DFT results

formula & case & theory & result \\
\hline
monoclinic HfO$_{2}$($\bar{1}$11) slab with a hydroxylated surface, OH densities 2.3 per nm² (terminal) and 2.3 per nm² (bridging) & etch step *Hf + *OH + HF(g) + NH3(g) → *Hf-F + H2O(g) + NH3(g) (HF turning OH into H2O, with NH3 as the proton's relay), 1.31 nm² cell & r2SCAN+rVV10 & d(Hf–F) of the new bond in the product 1.94 angstrom \\
β-Si$_{3}$N$_{4}$(0001) slab capped with 6.0 NH$_{2}$/nm² and 6.0 NH/nm² & etch step (*N)2(*NH)HfF + HF(g) + H2O(g) → (*N)2HfF2···*NH2 + H2O(g) (HF adding across the Hf-N back bond (to *NH), with H2O as the proton's relay; Hf in place of the reacting Si atom; the site also has a dative bond to *NH), 1.50 nm² cell & r2SCAN+rVV10 & newly formed Hf–F bond distance in the product state 2.00 angstrom; newly formed N–H bond distance in the product state 1.03 angstrom \\